gas-phase dissociation SnH3(SiMe3) → SnH3 + SiMe3 | PBE0-D3(BJ)//ωB97X-D3(BJ) (remark: not checked against measurements) | 0 K bond dissociation energy 2.88 eV
the gas-phase dissociation CrO2(NH2)2 → CrO2(NH2) + NH2 | ωB97M-V//ωB97X-D3(BJ) (remark: not checked against measurements; unsure, as CCSD(T) disagrees; the double hybrid and the other functionals disagree; a structure keeps a stray imaginary mode) | 0 K bond dissociation energy 2.49 eV
gas-phase dissociation Ga(tBu)2 → Ga(tBu) + tBu | PBE0-D3(BJ)//ωB97X-D3(BJ) (remark: not checked against measurements) | 0 K bond dissociation energy 0.95 eV
unimolecular decomposition of ZnHCl(g) to ZnH(g) and Cl(g) | r2SCAN-D4//ωB97X-D3(BJ) (remark: not checked against measurements) | 0 K bond dissociation energy 4.60 eV